r2SCAN predicts that Re diffusion along the bcc Mo Σ3[11̄0](111) STGB (remark: this method missed its lab check) has a segregation energy from its most stable site in bulk Mo (negative if bound) of -0.47 eV.